DFT results

According to r2SCAN+rVV10, an unsupported 8-cation-layer (110) slab cleaved from ferroelectric o-HfO<sub>2</sub> (Pca21) (polar axis c, at +1.5% biaxial strain, bare) (remark: not checked against measurements) has a polar displacement in the film's middle as a share of the bulk's (along the bulk's direction) of 97 %, a polar displacement of the cations relative to the anions in the film's middle (in-plane magnitude) of 0.264 Å and a polar displacement of the cations relative to the anions in the film's middle (out-of-plane magnitude) of 0.000 Å.

According to DFT-r2SCAN, Ca on Ga's site next to interstitial H in wurtzite GaN (space group P63mc) (charge 0, Cs symmetry, atom: the defect's H, with 1 N as neighbours) has a distance H···N (to the nearest acceptor that the N-H faces) of 2.17 Å, a distance N···N (to the nearest acceptor that the N-H faces) of 2.84 Å and an angle N-H···N (to the nearest acceptor that the N-H faces) of 121 degrees.

At the rev-vdW-DF2 level, N(CH<sub>3</sub>)<sub>2</sub>/CoAl(110), Al/Co-terminated surface (0.91 nm² cell) (remark: not checked against measurements; the program warned about an electronic state) shows a mean formation energy per adsorbate (5.5 per nm², against CH4(g), NH3(g) and H2(g)) of 1.76 eV.

At the r2SCAN+rVV10 level, interstitial Al in Ge4Se3S (space group P-1) (an ordered alloy) shows a Bader charge of the Al atom (defect charge +3) of 2.27 e and a Bader charge of the Al atom (defect charge +1) of 2.19 e.

At the PBE0-D3(BJ)/SMD//B3LYP-D4 with 12 explicit outer waters level, aqueous-phase ligand substitution ([Cu(C<sub>3</sub>H<sub>4</sub>N<sub>2</sub>)(H<sub>2</sub>O)<sub>3</sub>]⁺ + C<sub>3</sub>H<sub>4</sub>N<sub>2</sub> → [Cu(C<sub>3</sub>H<sub>4</sub>N<sub>2</sub>)<sub>2</sub>]⁺ + 3 H<sub>2</sub>O) (ligand, in any protonation state: pyrazole) (remark: the same calculation in ωB97M-V/SMD missed its lab check; the method's mean absolute error on like measurements is 2.2 log units) shows a log10 of the binding constant at 25 °C of 2.0.

At the PBEsol at r2SCAN's lattice level, C on Si's site next to Mg on Si's site in α-quartz SiO2 (space group P3221) (charge -2, C1 symmetry) shows a bond length C-O (the shortest at the defect) of 1.279 Å.

At the transition-state theory on r2SCAN+rVV10 (no better than guessing on published processes) level, the initial uptake of bis(diethylamino)silane after the inhibitor aniline (100 Pa; a layer with a one-molecule gap in each cell wherever it stays) on bare W(110) versus amorphous Si3N4 with 4.3 NH2 and 4.3 NH per nm² (precursor at 10 Pa) (remark: this method missed its lab check on sticking probabilities; first steps on ideal surfaces, not a film's selectivity; one patch of a glass that a learned potential made; the slab has a lower form; this approach missed its lab check on selectivity; uptake on W(110) may be too high) shows a log10 of the uptake rate on W(110) over that on Si3N4 (150 °C) of 13.0, a log10 of the uptake rate on W(110) over that on Si3N4 (250 °C) of 11.9 and a log10 of the uptake rate on W(110) over that on Si3N4 (350 °C) of 11.2.

According to ωB97M-V//ωB97X-D3(BJ), the gas-phase dissociation SiHCl2Br⁺ → SiHCl2⁺ + Br (remark: not checked against measurements) has a dissociation energy at 0 K of 0.92 eV.

At the B2GP-PLYP-D3(BJ)//ωB97X-D3(BJ) level, the gas-phase dissociative electron attachment e⁻ + MoCl5(SMe2) → MoCl4(SMe2) + Cl⁻ (remark: not checked against measurements) shows a thermochemical threshold energy at 0 K of -1.60 eV.

At the PBE0-D3(BJ) level, gaseous [In(NMe2)3]2 shows a dipole moment of 0.81 D, a HOMO energy of -5.42 eV, a theoretical HOMO-LUMO gap of 4.94 eV, a zero-point energy of 1286.6 kJ/mol, a standard entropy at 298 K of 837 J/(mol K) and a harmonic wavenumber of the strongest infrared band of 2927 cm-1.

According to DFT-r2SCAN, a Zn atom (bonded to 4 O; 2.85 Å from the defect) at interstitial H (charge -1; as a hydroxyl; nearest metals Zn at 2.3 Å, Zn at 2.4 Å, Zn at 2.8 Å, Zn at 2.8 Å and In at 2.8 Å) in amorphous In-Ga-Zn-O (In:Ga:Zn = 5:1:6) (remark: not checked against measurements; a learned potential made the glass; it may ionize in a larger cell; metals trap two of the electrons, and in HSE06 such forms are almost never as stable as charge +1; includes a lasting rearrangement of the glass; without the cell's charged background, about 0.2 eV higher per unit of positive charge; with the core hole its sign may differ) has an initial-state Zn 1s binding-energy shift (relative to its element's mean in the defect-free film) of 0.19 eV and an initial-state Zn 1s binding-energy shift (relative to the same atom without the defect) of -0.01 eV.

At the r2SCAN ΔSCF on r2SCAN+rVV10 geometries level, a Si atom (in SiH3; bonded to 3 H, and to Cl of the surface) of reacted Si2H6 (split into ClH3Si (with Cl from the slab, with no bond to the surface) and SiH3 (on Si)) on dimerized Si(100) (2×1) with a monolayer of Cl, one on each dimer atom (coverage 0.85 per nm²) (remark: its lab check passed, but had no case like this; other products may be lower) shows a core-level Si 2p3/2 binding energy (from the vacuum level of the adsorbate-free surface, calibrated to one measured line) of 106.79 eV, a core-level Si 2p3/2 binding-energy shift (relative to the substrate's own line) of 1.86 eV, an initial-state part of the Si 2p3/2 shift (relative to the substrate's own line) of -0.25 eV and a final-state (screening) part of the Si 2p3/2 shift (relative to the substrate's own line) of 2.11 eV.

According to r2SCAN-D4//ωB97X-D3(BJ), the gas-phase dissociative electron attachment e⁻ + TiCpH3 → TiCpH2⁻ + H (remark: not checked against measurements) has a thermochemical threshold energy at 0 K of 1.50 eV.

At the HISS level, the O-site Cl dopant in amorphous InGaZnO (In/Ga/Zn = 1/3/2) (at an O site originally bonded to Ga at 1.85 Å, In at 2.06 Å, In at 2.12 Å, Zn at 2.47 Å) (remark: a learned potential made the glass; not checked against measurements; one site in one model; includes a lasting rearrangement of the glass) shows a transition level below conduction band (+1/-1) of 0.46 eV.

At the rev-vdW-DF2 level, CHCHCHCH/MoSi<sub>2</sub>(10-11) (hexagonal phase, Si termination) shows a shortest bond from adsorbate C to surface Si of 1.86 Å, a shortest bond from adsorbate C to surface Mo of 2.39 Å, a longest C-H bond length within the adsorbate of 1.11 Å and a longest C-C bond length within the adsorbate of 1.52 Å.

According to ωB97M-V//ωB97X-D3(BJ), the gas-phase dissociation Zn(EtCp)⁻ (in loosely held pieces) → Zn + EtCp⁻ (remark: not checked against measurements) has a dissociation energy at 0 K of 0.70 eV.